formula	symmetry	case	method	remark	energy of substitution [eV]
intermetallic V2Ru3Ir3	No. 187	Au incorporated on the Ir sublattice (Au_Ir), site fraction 1/9	r2SCAN+SOC	doubtful: it includes the strain energy of another functional's geometry	1.2
WC-type NNb	-	Re incorporated on the Nb sublattice (Re_Nb), site fraction 1/18	DFT-HSE06	doubtful: it includes the strain energy of another functional's geometry	3.4
hafnium zirconium tantalum selenide HfZr2TaSe8	No. 10	Sb incorporated on the Se sublattice (Sb_Se) (site 3 of 4), site fraction 1/16	vdW-DF3-opt2	doubtful	1.6
magnesium yttrium platinum silicide Mg3Y3PtSi2	No. 157	Zn incorporated on the Si sublattice (Zn_Si), site fraction 1/12	DFT-PBEsol	-	1.4
intermetallic ScCu9Ga2	No. 166	Al incorporated on the Ga sublattice (Al_Ga), site fraction 1/8	DFT-PBEsol	-	-0.3
cesium rhodium fluoride Cs3RhF6	No. 148	Rb incorporated on the Cs sublattice (Rb_Cs) (site 1 of 2), site fraction 1/9	DFT-PBEsol	-	-0.1
alpha-C3Mg2	-	Ta incorporated on the Mg sublattice (Ta_Mg), site fraction 1/16	DFT-PBEsol	doubtful	2.1
Bi2O2Te	No. 139	Pb incorporated on the Bi sublattice (Pb_Bi), site fraction 1/10	DFT-HSE06	doubtful: it includes the strain energy of another functional's geometry	0.0
PdPtSe2Te2	No. 14	Cl incorporated on the Se sublattice (Cl_Se), site fraction 1/8	PET-OMat-S (machine-learned potential)	doubtful: it includes the strain energy of another functional's geometry	-0.5
tantalum sulfide TaS2	No. 166	Mg incorporated on the Ta sublattice (Mg_Ta), site fraction 1/8	DFT-HSE06	doubtful: it includes the strain energy of another functional's geometry	0.5
titanium palladium indium antimonide Ti2Pd2InSb	No. 43	Cd incorporated on the In sublattice (Cd_In), site fraction 1/4	DFT-r2SCAN	-	1.2
CSi5	No. 36	Ge incorporated on the C sublattice (Ge_C), site fraction 1/6	DFT-HSE06	doubtful: it includes the strain energy of another functional's geometry	-1.3
strontium copper oxide SrCu2O3	No. 65	Ni incorporated on the Cu sublattice (Ni_Cu), site fraction 1/12	DFT-r2SCAN	doubtful	-0.8
intermetallic BaAg3Sn	No. 107	Cd incorporated on the Ag sublattice (Cd_Ag) (5-fold site), site fraction 1/15	rMS-RPBEl	doubtful: it includes the strain energy of another functional's geometry	-0.3
hafnium gallium tin nitride Hf4GaSnN2	No. 187	Nb incorporated on the Hf sublattice (Nb_Hf) (site 2 of 2), site fraction 1/16	DFT-PBEsol	-	0.8
potassium sodium copper phosphide KNa2Cu3P2	No. 166	Zn incorporated on the Cu sublattice (Zn_Cu), site fraction 1/12	r2SCAN+rVV10	-	0.5
AgO4PZn	No. 82	Sn incorporated on the P sublattice (Sn_P), site fraction 1/5	SevenNet-0 (machine-learned potential)	-	5.0
titanium iridium germanide Ti3Ir2Ge3	No. 189	Ga incorporated on the Ge sublattice (Ga_Ge), site fraction 1/9	r2SCAN+D3(BJ)	-	0.1
intermetallic Mg10LaPd2	No. 69	Ca incorporated on the La sublattice (Ca_La), site fraction 1/4	BEEF-vdW	doubtful: it includes the strain energy of another functional's geometry	0.4
TaMo3S6Se2	P-6m2	Cl substituting for Se, 1 in 8	MACE-MPA-0 (machine-learned potential)	doubtful: it includes the strain energy of another functional's geometry	-0.6
Br4NbORb	C2	potassium incorporated on the rubidium sublattice, 1 out of 4	DFT (LDA)	doubtful: it includes the strain energy of another functional's geometry	0.1
lead titanium oxide PbTiO3	No. 15	Ge incorporated on the Pb sublattice (Ge_Pb) (site 2 of 2), site fraction 1/8	DFT-r2SCAN	doubtful: it includes the strain energy of another functional's geometry	0.4
intermetallic FePt2Ni9	No. 123	Ag incorporated on the Pt sublattice (Ag_Pt), site fraction 1/8	r2SCAN+rVV10	doubtful: it includes the strain energy of another functional's geometry	1.2
SrIrIn4	Pmma	Pb substituting for In (next to 2 Ir), 1 in 16	rMS-RPBEl	doubtful: it includes the strain energy of another functional's geometry	0.8